K6Si2O7 (P21/c) was studied in mBJ, where its computed band gap equals 6.78 eV.
Within GFN1-xTB (tight binding), Si5C3Ge2 (Cm, monoclinic) (ε_[001] = +3.6%, uniaxial) (remark: doubtful: this method may have relaxed the cell to another structure than the given one) is found to have a computed band gap of 0.00 eV.
antifluorite copper(I) selenide was studied in PBE+D4, where its computed band gap equals 0.00 eV. In the lab, it shows a band gap of 1.25 eV (α).
Within GGA-PBEsol, WMoS3Te (P3m1) is found to have a computed band gap of 0.22 eV.